{"formula": "Sc3InS6", "sg": "R3", "case": "scandium self-interstitial, growth conditions giving the lowest defect formation energy", "xc": "r2SCAN with HSE06 band edges", "remark": "further charges may be stable", "formation energy E_f of the defect with charge +3 for a Fermi level at the top of the valence band [eV]": -3.70, "formation energy E_f of the defect with charge +2 for a Fermi level at the top of the valence band [eV]": -2.13, "formation energy E_f of the defect with charge +1 for a Fermi level at the top of the valence band [eV]": -0.44}
{"formula": "BaSrFe4O8", "sg": "P-31m", "case": "(0001) surface, ending in half a plane of BaO2 over 2 Fe", "xc": "r2SCAN+U", "outward relaxation of surface Ba atoms relative to the slab center [angstrom]": -0.14}